{"compound": "V_N near the a-Al2O3/a-Si3N4 interface", "system": "distance to interface 2 = 5.2 Å, in a-Si3N4, Si coordination number 3", "method": "HISS", "remark": "one site in one model; shallow levels aren't counted; the defect moves or rebonds away from this site; its rebonding leaves an atom further out short of a bond", "equilibrium charge state for EF = E_VBM of a-Si3N4 [e]": 3, "equilibrium charge state at EF = EC in a-Si3N4 [e]": -3}